Calculated properties

Task: estimate the HSE06 result for AlBN$_2$ (Pm).
Answer: calculated E$_g$ 2.63 eV

Task: estimate the HSE06+D3(BJ) result for SnBrI$_3$ (P2$_1$) (at 4 GPa) (remark: doubtful).
Answer: calculated E$_g$ 2.01 eV

Q: What does PBEsol+DMFT give for Sr2Cr3As2O2 (I-4m2) (at 12 GPa)?
A: The calculated E$_g$ is 0.00 eV.

Q: What does r²SCAN+SOC give for HfTaSi (Ima2)?
A: The calculated E$_g$ is 0.00 eV.

Q: What does r²SCAN+D3(BJ) give for VWSe$_3$Te (P3m1) (on the lattice of TaWSe3Te)?
A: The calculated E$_g$ is 0.00 eV.

Q: What does HSE06 give for KSeO2Cl (P21/m)?
A: The calculated E$_g$ is 3.19 eV.

Task: estimate the BEEF-vdW result for TaZnAl2 (I4/mmm).
Answer: calculated E$_g$ 0.00 eV

Q: What does LDA give for Hf$_3$TiCN$_3$ (Pm-3m)?
A: The calculated E$_g$ is 0.00 eV.

Q: What does HSE06 give for Rb$_3$SbTe$_3$ (R3m)?
A: The calculated E$_g$ is 1.84 eV.

Task: estimate the PBEsol result for wurtzite gallium mononitride (+2% biaxial strain in the (10-10) plane).
Answer: calculated E$_g$ 1.55 eV
In experiments on unstrained GaN (P63mc), the band gap is 3.39 eV (bulk).

Task: estimate the OFR2 result for NaLuS$_2$ (sodium lutetium sulfide) (R-3m).
Answer: calculated E$_g$ 2.31 eV

Q: What does HSE06 give for BaSr$_2$PbSb$_2$O (I4mm)?
A: The calculated E$_g$ is 1.14 eV.

Q: What does HSE06 give for VRu (P4/nmm)?
A: The calculated E$_g$ is 0.00 eV.
As measured, VRu (CsCl type, Pm-3m) has a band gap of 0 eV (a metal, no gap).

Task: estimate the LDA result for Cu$_2$AuIn$_2$ (P3m1) (on the lattice of Ni2AuIn2).
Answer: calculated E$_g$ 0.00 eV

Task: estimate the HSE06 result for CuIn$_3$N$_2$S$_2$ (P-4m2).
Answer: calculated E$_g$ 0.00 eV

Q: What does LDA give for HfSiGe$_2$O$_8$ (Cmmm) (on the lattice of HfTiGe2O8)?
A: The calculated E$_g$ is 1.69 eV.